Simulation summary

According to ωB97X-D3(BJ), gaseous IrOF2 (name: difluorooxoiridium) has a Hirshfeld charge on the Ir atom of 0.56 e, a Hirshfeld charge on the O atom of -0.17 e, a Hirshfeld charge on each F atom of -0.20 e, a Hirshfeld spin population on the Ir atom of 0.59, a Hirshfeld spin population on the O atom of 0.37 and a Hirshfeld spin population on each F atom of 0.02. At the ωB97X-D3(BJ) level, gaseous Ir(CO)(PMe3)⁺ (singlet, cation of: carbonyl(trimethylphosphine)iridium) shows a Hirshfeld charge on the Ir atom of 0.25 e, a Hirshfeld charge on the carbonyl ligand of 0.09 e and a Hirshfeld charge on the trimethylphosphine ligand of 0.66 e. According to ωB97X-D3(BJ), gaseous Ir(acac)(chd)⁻ (doublet, anion of: (acetylacetonato)(1,3-cyclohexadiene)iridium) has a Hirshfeld charge on the Ir atom of 0.25 e, a Hirshfeld charge on the acetylacetonato ligand of -0.90 e, a Hirshfeld charge on the 1,3-cyclohexadiene ligand of -0.35 e, a Hirshfeld spin population on the Ir atom of 0.01, a Hirshfeld spin population on the acetylacetonato ligand of 0.97 and a Hirshfeld spin population on the 1,3-cyclohexadiene ligand of 0.01. At the ωB97X-D3(BJ) level, gaseous IrOBr⁺ (doublet, cation of: bromooxoiridium) shows a Hirshfeld charge on the Ir atom of 0.73 e, a Hirshfeld charge on the O atom of 0.01 e, a Hirshfeld charge on the Br atom of 0.26 e, a Hirshfeld spin population on the Ir atom of 0.78, a Hirshfeld spin population on the O atom of 0.34 and a Hirshfeld spin population on the Br atom of -0.12.